MnSe (P4/nmm) by r2SCAN -> density 4.49 g/cm³, cohesive energy 3.78 eV/atom [experimental value: MnSe (Fm-3m): density 5.55 g/cm³ (288 K); MnSe (α, Fm-3m): cohesive energy 697.5 kJ/mol, or 3.615 eV per atom (298 K, mass spectrometry)]